Relaxed structures from a DFT study of Mg on Al's site at the As core of the 90° Shockley partial in AlAs (F-43m)

They can include metastable forms and reference structures, such as a clean host or a free molecule. Learned potentials proposed many of the starting structures, and made any amorphous part.

The defect in the dipole's cell (Al287As288Mg, charge +1), relaxed in r2SCAN:
576
Lattice="19.6482 -19.728 0.0167 22.0094 19.728 -0.0284 0 0 16.0645" pbc="T T T"
As 20.432 -16.857 0.012
Al 22.725 -16.021 0.018
As 22.629 -13.561 0.009
Al 17.994 -12.749 0.01
As 10.987 -10.267 0.023
Al 20.297 -9.458 0.004
As 27.237 -6.99 0
Al 29.548 -6.195 0.021
Al 8.618 -6.127 0.016
As 36.295 -3.821 0.005
As 8.536 -3.659 0.018
As 29.631 -3.732 0.016
Al 3.819 -2.864 0.014
Al 1.11 0.416 0.018
As 35.437 2.797 -0.01
Al 16.676 3.75 -0.006
As 16.74 6.187 0.003
As 23.633 6.173 -0.005
Al 19.047 6.995 -0.003
Al 25.967 6.99 0.001
Al 32.981 6.968 0.002
As 12.156 9.433 -0.01
As 19.066 9.444 0.006
As 26.001 9.456 -0.001
Al 14.461 10.225 0.026
Al 21.368 10.28 -0.005
Al 28.327 10.287 0.012
As 21.328 12.738 -0.007
As 28.305 12.756 -0.005
Al 16.731 13.472 0.004
Al 23.635 13.566 -0.011
As 23.522 16.025 -0.021
Al 18.892 16.825 -0.017
As 3.456 -0.416 0.081
Al 7.989 0.434 0.063
Al 30.625 3.678 0.071
As 30.631 6.157 0.051
As 14.435 12.663 0.071
Al 14.069 0.635 0.16
Al 31.959 -2.995 0.265
As 32.528 -0.628 0.872
Al 11.518 0.647 1.53
As 34.828 -0.648 1.793
As 12.254 -3.604 1.868
As 28.859 -0.465 1.931
Al 24.376 0.428 1.921
As 10.957 2.983 1.937
As 16.968 -16.852 2.01
Al 19.28 -16.022 2.019
As 19.17 -13.563 2.016
As 26.06 -13.519 1.994
Al 14.468 -12.78 2.016
Al 21.478 -12.739 2.016
As 14.473 -10.293 2.012
As 21.45 -10.279 2.01
As 28.334 -10.265 1.997
Al 16.809 -9.464 2.014
Al 30.649 -9.511 2.009
Al 9.825 -9.411 2.034
Al 23.755 -9.445 2.01
As 30.647 -7.084 2.014
As 16.858 -6.989 2.015
As 23.792 -6.989 2.005
As 9.839 -6.914 2.023
Al 19.197 -6.172 2.009
Al 26.102 -6.176 2.002
Al 12.189 -6.095 1.956
As 5.042 -3.666 2.028
As 19.333 -3.706 2.009
As 26.203 -3.716 1.994
Al 35.172 -3.075 2.037
Al 14.681 -2.858 1.974
Al 21.677 -2.866 1.995
Al 28.514 -2.922 2.007
As 15.189 -0.429 2.042
As 22.017 -0.414 1.975
Al 17.508 0.419 1.998
Al 39.337 0.424 1.98
As 4.227 2.871 2.004
As 17.751 2.869 2
As 24.686 2.878 1.986
Al 34.179 3.56 2.011
Al 20.067 3.706 1.998
Al 27.059 3.679 1.992
Al 6.479 3.767 1.973
Al 13.232 3.825 1.998
As 34.141 6.068 1.998
As 13.292 6.247 2.006
As 20.173 6.16 2.005
As 27.134 6.152 2.007
Al 8.701 7.03 1.959
Al 15.607 6.996 2.013
Al 22.487 7 2.003
As 15.614 9.432 2.031
As 22.523 9.461 2.005
As 29.506 9.464 2.026
Al 17.915 10.249 2.016
Al 24.841 10.291 2.006
As 17.878 12.695 2.022
As 24.816 12.756 2
Al 20.165 13.545 2.004
Al 27.135 13.596 2.005
As 20.052 16.002 1.993
Al 22.335 16.848 1.988
As 22.015 19.303 1.997
Al 32.948 -6.325 2.132
Al 7.364 -2.795 2.059
Al 4.66 0.43 2.058
As 31.742 2.786 2.136
Al 29.475 6.98 2.056
As 7.059 -0.341 2.182
As 32.914 -3.906 2.284
Al 31.097 0.397 2.516
As 11.817 -0.421 3.736
Al 11.18 -2.81 3.932
As 38.141 -0.431 3.934
Al 27.704 0.416 3.884
Al 35.758 0.398 3.897
As 20.443 -16.854 4.026
Al 22.739 -16.023 4.032
As 15.672 -13.576 4.021
As 22.627 -13.568 4.024
Al 17.997 -12.75 4.022
Al 24.92 -12.735 4.018
As 10.988 -10.285 4.033
As 17.978 -10.285 4.018
As 24.884 -10.286 4.016
Al 20.299 -9.462 4.017
Al 27.185 -9.483 4.008
Al 13.314 -9.424 4.013
As 20.345 -6.999 4.013
As 27.188 -7.047 4.012
As 13.34 -6.929 3.993
Al 29.505 -6.329 4.02
Al 22.662 -6.164 4.01
Al 15.698 -6.143 4.018
Al 8.682 -6.027 4.035
As 29.495 -3.912 4.004
As 15.801 -3.665 4.021
As 22.789 -3.705 4.003
As 8.712 -3.504 4.039
Al 3.804 -2.869 4.027
Al 18.188 -2.87 4.011
Al 25.11 -2.876 3.998
As 3.485 -0.414 4.034
As 18.54 -0.42 4.042
As 25.395 -0.42 3.967
Al 1.148 0.423 4.01
Al 14.087 0.427 4.04
Al 20.901 0.42 4.002
As 28.206 2.842 4.026
As 35.447 2.844 4.004
As 14.325 2.881 3.974
As 21.193 2.871 4.003
As 7.555 3.014 4.007
Al 16.63 3.703 4.004
Al 23.531 3.71 3.995
Al 37.786 3.687 3.986
Al 9.834 3.821 3.977
As 16.722 6.152 4.018
As 23.641 6.173 4.006
As 9.85 6.253 3.962
Al 32.987 6.946 4.014
Al 12.148 7.036 4.009
Al 19.031 6.975 4.013
Al 25.974 7 4.009
As 19.059 9.426 4.019
As 12.15 9.463 4.016
As 26.019 9.474 4.011
Al 21.361 10.27 4.014
Al 28.348 10.324 4.024
As 21.324 12.728 4.011
As 28.358 12.812 4.01
Al 16.734 13.486 4.041
Al 23.629 13.56 4.006
As 23.513 16.019 3.997
Al 18.895 16.844 3.994
As 36.305 -3.792 4.066
Al 30.622 3.627 4.138
As 30.639 6.113 4.079
Al 14.471 10.204 4.051
As 14.46 12.63 4.101
Al 31.712 -3.043 4.266
Al 8.042 0.62 4.282
As 31.171 -0.628 4.835
Al 10.366 0.644 5.381
As 28.855 -0.618 5.78
As 34.814 -0.488 5.936
Al 39.316 0.415 5.944
As 10.971 2.962 5.941
As 16.957 -16.859 6.027
Al 19.274 -16.03 6.034
As 19.162 -13.57 6.033
As 26.06 -13.517 6.042
Al 14.508 -12.738 6.031
Al 21.472 -12.747 6.032
As 14.49 -10.264 6.019
As 21.442 -10.287 6.028
As 28.337 -10.263 6.019
Al 16.823 -9.452 6.024
Al 23.747 -9.457 6.022
Al 30.647 -9.49 6.043
Al 9.826 -9.42 6.041
As 16.867 -6.985 6.015
As 23.775 -7.004 6.021
As 9.841 -6.921 6.038
Al 19.204 -6.171 6.018
Al 26.085 -6.21 6.022
Al 12.188 -6.093 6.02
As 26.157 -3.761 6.018
As 5.018 -3.695 6.027
As 19.337 -3.709 6.011
As 12.249 -3.597 6.02
Al 28.469 -3.039 6.005
Al 35.133 -2.951 6.043
Al 21.678 -2.87 6.012
Al 7.329 -2.819 6.034
As 22.009 -0.42 6.008
Al 24.336 0.44 5.988
As 4.219 2.877 6.034
As 17.733 2.863 6.016
As 24.666 2.887 6.01
Al 20.059 3.695 6.011
Al 27.026 3.704 6.01
Al 34.275 3.683 6.049
Al 6.479 3.768 6.039
Al 13.245 3.765 5.966
As 13.289 6.201 6.001
As 20.168 6.152 6.019
As 27.125 6.169 6.023
As 34.192 6.151 6.024
Al 8.706 7.027 5.984
Al 15.598 6.98 6.028
Al 22.484 6.99 6.014
As 22.519 9.45 6.019
As 29.505 9.465 6.034
Al 17.917 10.235 6.03
Al 24.836 10.278 6.017
As 17.889 12.68 6.036
As 24.807 12.741 6.012
Al 20.169 13.55 6.018
Al 27.123 13.576 6.011
As 20.054 16.012 6.005
Al 22.34 16.856 6.004
As 22.027 19.315 5.982
As 30.644 -7.057 6.051
Al 32.949 -6.296 6.112
Al 14.659 -2.839 6.053
As 6.805 -0.41 6.139
As 15.005 -0.382 6.146
Al 4.512 0.422 6.085
Al 17.399 0.419 6.054
Al 29.47 6.982 6.062
As 15.615 9.417 6.057
As 32.913 -3.86 6.2
As 31.939 2.832 6.168
Al 32.598 0.451 6.502
As 10.353 -0.391 7.7
Al 10.864 -2.817 7.947
As 25.53 -0.415 7.941
Al 27.916 0.424 7.903
Al 35.963 0.386 7.902
Al 9.866 3.8 7.947
As 20.433 -16.855 8.046
As 15.675 -13.568 8.044
As 22.629 -13.56 8.042
Al 18 -12.743 8.043
Al 24.913 -12.694 8.035
As 17.975 -10.277 8.037
As 24.896 -10.247 8.032
Al 20.298 -9.457 8.036
Al 13.321 -9.448 8.032
Al 27.205 -9.444 8.026
As 13.367 -6.969 8.008
As 20.34 -6.993 8.032
As 27.231 -6.993 8.032
Al 15.717 -6.169 8.028
Al 22.66 -6.163 8.03
Al 8.618 -6.127 8.047
As 36.286 -3.8 8.032
As 8.537 -3.659 8.05
As 15.849 -3.704 8.022
As 22.789 -3.699 8.024
Al 3.823 -2.863 8.046
Al 18.214 -2.885 8.025
Al 25.114 -2.863 8.019
As 18.566 -0.438 8.016
As 38.277 -0.438 7.98
Al 1.119 0.419 8.049
Al 20.893 0.421 8.006
As 35.468 2.822 8.046
As 7.63 2.891 8.022
As 21.186 2.871 8.02
As 28.231 2.863 7.996
As 14.351 3.029 8.017
Al 16.676 3.748 8.027
Al 23.521 3.715 8.018
Al 37.793 3.695 8.022
As 9.852 6.231 7.987
As 16.74 6.185 8.038
As 23.63 6.173 8.026
Al 12.156 7.004 8.011
Al 19.047 6.992 8.03
Al 25.962 6.992 8.031
Al 32.984 6.956 8.037
As 12.156 9.434 8.022
As 19.069 9.439 8.038
As 26 9.458 8.029
Al 21.37 10.278 8.028
Al 28.325 10.29 8.037
As 21.332 12.736 8.026
As 28.305 12.759 8.024
Al 16.728 13.482 8.033
Al 23.637 13.565 8.022
As 23.527 16.025 8.011
Al 18.892 16.826 8.014
Al 22.727 -16.02 8.051
As 10.986 -10.277 8.054
Al 29.543 -6.206 8.054
As 29.61 -3.742 8.05
As 3.463 -0.415 8.112
Al 7.99 0.434 8.096
Al 30.633 3.629 8.129
As 30.642 6.117 8.065
Al 14.462 10.226 8.062
As 14.435 12.666 8.11
Al 14.071 0.634 8.192
Al 31.932 -3.015 8.269
As 32.483 -0.608 8.785
Al 11.518 0.648 9.562
As 34.785 -0.62 9.802
As 12.255 -3.603 9.9
As 28.827 -0.469 9.949
As 19.171 -13.562 10.05
As 26.061 -13.519 10.027
Al 21.479 -12.738 10.049
As 14.473 -10.292 10.046
As 21.45 -10.279 10.042
As 28.335 -10.265 10.029
Al 16.809 -9.463 10.048
Al 30.651 -9.511 10.041
Al 23.755 -9.446 10.043
As 30.646 -7.083 10.047
As 16.858 -6.989 10.048
As 23.789 -6.99 10.037
Al 19.196 -6.173 10.042
Al 26.099 -6.179 10.037
Al 12.19 -6.095 9.988
As 19.332 -3.707 10.043
As 26.196 -3.719 10.027
Al 14.682 -2.858 10.007
Al 21.674 -2.867 10.031
As 22.008 -0.415 10.009
Al 17.509 0.418 10.031
Al 24.363 0.43 9.96
Al 39.344 0.428 10.002
As 4.227 2.871 10.037
As 17.751 2.868 10.033
As 24.681 2.879 10.015
As 10.957 2.984 9.969
Al 20.068 3.704 10.031
Al 27.053 3.684 10.027
Al 6.479 3.767 10.006
Al 13.232 3.826 10.031
As 34.141 6.069 10.037
As 13.292 6.247 10.038
As 20.174 6.159 10.038
As 27.132 6.156 10.032
Al 8.702 7.03 9.991
Al 15.606 6.998 10.047
Al 22.488 6.999 10.036
As 22.524 9.46 10.038
As 29.506 9.466 10.043
Al 17.915 10.248 10.045
Al 24.842 10.29 10.038
As 17.879 12.695 10.045
As 24.817 12.756 10.033
Al 20.166 13.545 10.034
Al 27.136 13.596 10.036
As 20.053 16.002 10.02
Al 22.337 16.848 10.017
As 22.02 19.303 10.021
As 16.974 -16.849 10.051
Al 19.284 -16.02 10.056
Al 14.469 -12.779 10.054
Al 9.825 -9.41 10.063
As 9.839 -6.913 10.053
As 5.043 -3.666 10.061
Al 35.153 -3.053 10.058
Al 28.506 -2.926 10.05
Al 7.365 -2.795 10.091
As 15.19 -0.43 10.075
Al 4.662 0.43 10.092
Al 34.18 3.562 10.062
Al 29.474 6.983 10.065
As 15.614 9.434 10.066
Al 32.939 -6.3 10.16
As 7.061 -0.34 10.214
As 31.742 2.78 10.184
As 32.892 -3.871 10.307
Al 31.061 0.392 10.517
As 11.816 -0.42 11.768
As 38.149 -0.432 11.941
Al 27.702 0.419 11.919
As 24.882 -10.288 12.048
Al 20.299 -9.462 12.05
Al 27.183 -9.485 12.041
Al 13.316 -9.418 12.046
As 27.185 -7.05 12.045
As 20.345 -6.999 12.046
As 13.341 -6.924 12.025
Al 22.662 -6.164 12.044
As 29.499 -3.921 12.037
As 22.79 -3.704 12.037
Al 18.189 -2.87 12.045
Al 25.112 -2.874 12.034
Al 11.181 -2.809 11.964
As 25.392 -0.418 11.998
Al 1.145 0.421 12.04
Al 20.902 0.42 12.04
Al 35.76 0.386 11.965
As 28.201 2.85 12.05
As 14.326 2.882 12.006
As 21.194 2.871 12.037
As 7.555 3.014 12.04
Al 16.63 3.703 12.037
Al 23.532 3.709 12.029
Al 37.772 3.682 12.024
Al 9.834 3.822 12.01
As 23.643 6.173 12.039
As 9.851 6.254 11.995
Al 12.149 7.038 12.041
Al 19.032 6.976 12.045
Al 25.977 7.001 12.041
Al 32.982 6.96 12.048
As 19.059 9.427 12.049
As 12.149 9.465 12.049
As 26.021 9.475 12.042
Al 21.361 10.27 12.046
As 21.324 12.728 12.042
As 28.359 12.81 12.039
Al 23.628 13.56 12.038
As 23.512 16.018 12.028
Al 18.89 16.844 12.017
As 20.444 -16.855 12.062
Al 22.739 -16.024 12.066
As 15.672 -13.578 12.056
As 22.627 -13.569 12.057
Al 17.996 -12.751 12.055
Al 24.919 -12.736 12.051
As 10.989 -10.273 12.064
As 17.978 -10.286 12.051
Al 29.502 -6.331 12.055
Al 15.699 -6.14 12.051
Al 8.683 -6.026 12.066
As 36.303 -3.8 12.072
As 15.802 -3.664 12.054
As 8.712 -3.503 12.072
Al 3.803 -2.87 12.06
As 3.483 -0.415 12.066
As 18.542 -0.42 12.077
Al 14.087 0.427 12.072
As 35.433 2.837 12.054
As 16.723 6.152 12.05
As 30.626 6.156 12.087
Al 14.466 10.219 12.081
Al 28.351 10.322 12.05
As 14.45 12.648 12.13
Al 16.732 13.485 12.06
Al 30.606 3.683 12.168
Al 31.7 -3.002 12.301
Al 8.042 0.62 12.316
As 31.212 -0.604 12.805
Al 10.366 0.644 13.414
As 28.892 -0.618 13.779
As 16.87 -6.981 14.048
As 19.34 -3.707 14.044
Al 28.482 -3.028 14.032
Al 21.682 -2.868 14.046
As 34.86 -0.559 13.961
As 22.017 -0.419 14.044
Al 24.349 0.439 14.027
Al 39.306 0.406 13.974
As 17.734 2.864 14.049
As 24.668 2.887 14.044
As 10.972 2.962 13.973
Al 20.061 3.697 14.045
Al 27.028 3.704 14.041
Al 13.245 3.766 13.998
As 13.288 6.201 14.033
Al 8.705 7.027 14.017
Al 22.487 6.99 14.047
As 24.806 12.741 14.045
Al 20.165 13.552 14.048
Al 27.124 13.572 14.043
As 20.049 16.012 14.032
Al 22.334 16.855 14.034
As 22.022 19.313 14.011
As 16.95 -16.866 14.059
Al 19.267 -16.034 14.066
As 19.16 -13.573 14.066
As 26.06 -13.517 14.074
Al 14.508 -12.728 14.063
Al 21.47 -12.748 14.065
As 14.494 -10.255 14.051
As 21.442 -10.288 14.06
As 28.338 -10.263 14.051
Al 23.746 -9.457 14.054
Al 30.647 -9.487 14.077
Al 9.827 -9.413 14.074
Al 16.826 -9.448 14.057
As 30.646 -7.055 14.085
As 23.777 -7.004 14.054
As 9.841 -6.916 14.07
Al 32.944 -6.269 14.147
Al 19.206 -6.169 14.052
Al 26.087 -6.206 14.055
Al 12.189 -6.09 14.052
As 26.168 -3.757 14.05
As 5.017 -3.698 14.06
As 12.25 -3.594 14.053
Al 35.164 -2.966 14.069
Al 7.327 -2.82 14.067
Al 14.66 -2.838 14.086
Al 4.508 0.42 14.118
Al 17.4 0.42 14.088
As 4.219 2.876 14.067
Al 34.212 3.705 14.074
Al 6.479 3.767 14.071
As 20.17 6.154 14.052
As 27.127 6.171 14.055
As 34.196 6.175 14.055
Al 15.597 6.984 14.058
Al 29.47 6.995 14.093
As 15.613 9.422 14.083
As 22.52 9.451 14.052
As 29.504 9.475 14.066
Al 17.915 10.237 14.059
Al 24.838 10.278 14.05
As 17.885 12.681 14.061
As 32.917 -3.836 14.234
As 6.802 -0.411 14.172
As 15.005 -0.38 14.178
As 31.863 2.959 14.162
Mg 32.618 0.548 14.608
As 10.352 -0.392 15.733
Al 35.959 0.346 15.908
Al 27.966 0.419 15.916
As 13.368 -6.965 16.041
Al 25.123 -2.858 16.048
Al 10.863 -2.817 15.979
As 18.568 -0.436 16.049
As 25.562 -0.413 15.975
As 38.287 -0.441 16.023
Al 20.897 0.422 16.039
As 28.235 2.866 16.028
As 14.351 3.03 16.049
Al 37.765 3.68 16.046
Al 9.867 3.799 15.979
As 9.852 6.23 16.019
Al 12.156 7.004 16.043
As 15.67 -13.577 16.073
Al 24.913 -12.693 16.067
As 17.975 -10.28 16.069
As 24.897 -10.246 16.064
Al 13.323 -9.443 16.064
Al 27.206 -9.441 16.058
As 20.342 -6.993 16.065
Al 15.718 -6.167 16.06
Al 22.662 -6.161 16.062
As 15.851 -3.702 16.055
As 22.796 -3.697 16.056
Al 18.215 -2.883 16.057
As 7.63 2.891 16.054
As 21.189 2.872 16.054
Al 23.525 3.715 16.051
